First-principles data

| formula | space group | system | method | remark | result |
|---|---|---|---|---|---|
| tetragonal Fe2 Mn1 Ni1 | P4/mmm | - | MEAM (force field) | - | bulk modulus 162 GPa |
| tetragonal Cd1 Ge1 Te4 Tl2 (100) surface | I4̄2m | 12.5-Å-thick slab | DFT-PBE | - | ionization potential 5.27 eV |
| hexagonal Ag1 As1 Ba1 | P6₃/mmc | - | SCAN | doubtful: the gap is so narrow that the bands may be crossed or inverted | calculated band gap 0.09 eV |
| tetragonal Ag5 Cd1 In2 | I4/mmm | - | vdW-DF-C09 | - | density of states within about 0.4 eV of the Fermi level 0.294 states/eV per atom |